C₂HfTi₂ (R3̄m), (112̄0) slab, t_film = 9.4 Å by HSE06 hybrid DFT → work function Φ 3.21 eV